DFT results

When TaMo₃Se₆Te₂ (Cm) (uniaxially strained by -2% along [100]) is calculated with r²SCAN+D3(BJ), the longest distance from Mo to its first shell of neighbours is 2.723 Å and the mean transverse strain is 0.247 %.